PBE+D4 gives cubic BAs [F-43m] an electron effective mass of 0.30 m_0.
DFT (PBEsol) gives NaTlO2 [R-3m] an electron effective mass of 0.23 m_0.
DFT-LDA gives Ga2AlP2As [I-4m2] (remark: doubtful) an electron effective mass of 0.35 m_0.
DFT (r2SCAN) gives galena (PbS) [Fm-3m] an electron effective mass of 0.17 m_0. In experiments on it, the electron mass is 0.16 m_e (300 K, n-type, 1-17e17 cm-3, apparent Faraday mass assuming spherical energy surfaces, Faraday rotation).
DFT (PBE) predicts that rocksalt BrNa (P = 6 GPa) has an electron effective mass of 0.30 m_0.
DFT (r2SCAN) gives elpasolite Cs2NaYF6 [Fm-3m] an electron effective mass of 0.46 m_0.
DFT (PBE) predicts that C4Cs3Pd2Rb [Cm] (remark: doubtful) has an electron effective mass of 0.50 m_0.
DFT (PBEsol) predicts that cubic SeZn has an electron effective mass of 0.09 m_0. When SeZn (F-43m) is measured, the electron mass is 0.16 m_e (zone-centre band edge, estimated for 0 K).